{"formula": "LiGa2AsSe2", "sg": "I-4m2", "xc": "DFT (r2SCAN)", "mass density [g/cm3]": 4.55, "formation energy with respect to competing phases [meV/atom]": 18, "cohesive energy per atom [eV atom⁻¹]": 3.37}
{"formula": "Y2TiN2", "sg": "P4/nmm", "xc": "DFT (r2SCAN)", "mass density [g/cm3]": 5.42, "formation energy with respect to competing phases [meV/atom]": 59, "cohesive energy per atom [eV atom⁻¹]": 6.05, "total density of states (TDOS) at E_F [per eV per atom]": 0.36}
{"formula": "Sb2N2S3F12", "sg": "C2", "xc": "DFT (r2SCAN)", "mass density [g/cm3]": 3.31, "formation energy with respect to competing phases [meV/atom]": 92, "cohesive energy per atom [eV atom⁻¹]": 3.45}
{"formula": "CdAl2GeAs4", "sg": "I-42m", "xc": "r2SCAN+rVV10", "mass density [g/cm3]": 4.72, "cohesive energy per atom [eV atom⁻¹]": 3.50}
{"formula": "Y2Ti3B2", "sg": "Cm", "xc": "DFT (r2SCAN)", "mass density [g/cm3]": 4.52, "formation energy with respect to competing phases [meV/atom]": 71, "cohesive energy per atom [eV atom⁻¹]": 5.39, "total density of states (TDOS) at E_F [per eV per atom]": 0.67}
{"formula": "Mg4Ni2GeO8", "sg": "I4/mmm", "xc": "DFT (r2SCAN)", "mass density [g/cm3]": 4.73, "formation energy with respect to competing phases [meV/atom]": 12, "cohesive energy per atom [eV atom⁻¹]": 5.15}
{"formula": "Fe2F5", "sg": "P-1", "xc": "r2SCAN+U", "mass density [g/cm3]": 3.72, "formation energy with respect to competing phases [meV/atom]": 38}
{"formula": "Ge3Se4", "sg": "Fd-3m", "xc": "r2SCAN+rVV10", "mass density [g/cm3]": 5.19}
{"formula": "ZnAlGeN3", "sg": "P2_1", "xc": "DFT (r2SCAN)", "mass density [g/cm3]": 5.20, "formation energy with respect to competing phases [meV/atom]": 4, "cohesive energy per atom [eV atom⁻¹]": 4.65}
{"formula": "ZrB3", "sg": "P-6m2", "xc": "DFT (r2SCAN)", "mass density [g/cm3]": 5.36, "formation energy with respect to competing phases [meV/atom]": 72, "cohesive energy per atom [eV atom⁻¹]": 6.79, "total density of states (TDOS) at E_F [per eV per atom]": 0.09}
{"formula": "Lu2NiO5", "sg": "P2_12_12_1", "xc": "r2SCAN+U", "mass density [g/cm3]": 8.44, "formation energy with respect to competing phases [meV/atom]": 37}
{"formula": "MoSbO5", "sg": "Cc", "xc": "r2SCAN+rVV10", "mass density [g/cm3]": 5.56, "formation energy with respect to competing phases [meV/atom]": 98, "cohesive energy per atom [eV atom⁻¹]": 5.06}
{"formula": "NiPd2Cd", "sg": "P4/mmm", "xc": "DFT (PBEsol)", "mass density [g/cm3]": 10.97, "formation energy with respect to competing phases [meV/atom]": 132, "total density of states (TDOS) at E_F [per eV per atom]": 0.91}
{"formula": "Cu2ZnFe2Al2Te8", "sg": "Cmm2", "xc": "r2SCAN+rVV10", "mass density [g/cm3]": 5.45, "cohesive energy per atom [eV atom⁻¹]": 3.41}
{"formula": "Au2SbI", "sg": "P-3", "xc": "r2SCAN+rVV10", "mass density [g/cm3]": 9.32, "formation energy with respect to competing phases [meV/atom]": 93, "cohesive energy per atom [eV atom⁻¹]": 3.01, "total density of states (TDOS) at E_F [per eV per atom]": 0.21}
{"formula": "TiCoNi2Sb4", "sg": "P4/mmm", "xc": "r2SCAN+rVV10", "mass density [g/cm3]": 7.07, "formation energy with respect to competing phases [meV/atom]": 341, "cohesive energy per atom [eV atom⁻¹]": 3.92, "total density of states (TDOS) at E_F [per eV per atom]": 0.33}